Simulation summary

## PbCeCuS4 [P21/m]
DFT (r2SCAN) results
total DOS at the Fermi energy calculated with SOC: 0.67 per eV per atom

## Ag5Sb4 [I4/mmm]
DFT (r2SCAN) results
volume per atom: 22 Å³ per atom